Calculated properties

* ZnGa2SnO6 [#164]: r2SCAN+D3(BJ)-ATM energy of formation -1.81 eV/atom
* Ta2MoRh [#123]: DFT-r2SCAN energy of formation -0.36 eV/atom
* CdHg3Te4 [#115]: N12 energy of formation -0.21 eV/atom
* ScNi4Zn [#216]: SevenNet-0 (machine-learned potential) energy of formation -0.40 eV/atom
* CaInCl3 [#63]: WC (remark: doubtful: it includes the strain energy of another functional's geometry) energy of formation -1.79 eV/atom
* SrRh2B2 [#70]: DFT-r2SCAN energy of formation -0.65 eV/atom
* LiTcF6 [#225]: SevenNet-0 (machine-learned potential) energy of formation -2.29 eV/atom
* 2-MnP4: SevenNet-l3i5 (machine-learned potential) energy of formation -0.40 eV/atom
* Na3LiO2 [#115]: DFT-r2SCAN energy of formation -1.48 eV/atom
* Ni3PdIn4 [#229]: DFT-PBEsol energy of formation -0.21 eV/atom
* MgPd5 [#189]: SevenNet-0 (machine-learned potential) energy of formation -0.32 eV/atom
* Zr2Pt3In2 [R-3m]: SevenNet-l3i5 (machine-learned potential) energy of formation -0.80 eV/atom
* Mg4P6N12S [I-43m]: DFT-r2SCAN energy of formation -1.02 eV/atom
* NbSiSb [#129]: mBEEF energy of formation -0.45 eV/atom
* Ti4Nb4Se3S [#107]: SevenNet-l3i5 (machine-learned potential) (remark: doubtful: it includes the strain energy of another functional's geometry) energy of formation -0.70 eV/atom
* Ti2CSi [#44]: DFT-PBEsol energy of formation -0.52 eV/atom
* ZrPt2Cu [#139]: DFT-HSE06 energy of formation -0.98 eV/atom
* InGa3AlSb5 [#160]: DFT-PBEsol energy of formation -0.10 eV/atom
* wurtzite GaSb [P63mc]: DFT-r2SCAN energy of formation -0.22 eV/atom; vs measured: GaSb (F-43m): formation enthalpy -41.8 kJ/mol (298 K)
* In2Al3As2Sb3 [#160]: PET-OMat-S (machine-learned potential) energy of formation -0.18 eV/atom
* OsGaIn [#107]: DFT-r2SCAN energy of formation 0.09 eV/atom
* WSCl4 [#2]: rev-vdW-DF2 energy of formation -1.02 eV/atom
* Pd2NiGa [#123]: DFT-HSE06 energy of formation -0.54 eV/atom
* SrCaSb [#139]: MACE-MPA-0+D3(BJ) (machine-learned potential) energy of formation -0.95 eV/atom
* In5P4As [#44]: DFT (LDA) energy of formation -0.22 eV/atom
* Sn3Ge2CPb2 [#160]: DFT-PBEsol energy of formation 0.51 eV/atom
* KRbGeAs2 [Ima2]: AM05 (remark: doubtful: it includes the strain energy of another functional's geometry) energy of formation -0.44 eV/atom
* BaSrLa4Zn2O10 [#97]: r2SCAN+D3(BJ)-ATM energy of formation -3.10 eV/atom
* TiRuPdPt [Pmmm]: DFT-r2SCAN energy of formation -0.60 eV/atom
* Cs2PbCl6 [P-3m1]: DFT-r2SCAN energy of formation -1.60 eV/atom
* Ti2TaMo3 [#10]: DFT-HSE06 (remark: doubtful: it includes the strain energy of another functional's geometry) energy of formation -0.04 eV/atom
* MgIr2 [#227]: DFT-PBEsol energy of formation -0.13 eV/atom